Calculated properties

Q: What does r2SCAN give for face-centred cubic rhodium (111) surface carrying one tantalum adatom per surface cell (100 Å² surface cell)?
A: The mean Rh-Ta bond length between added atoms and substrate is 2.32 Å.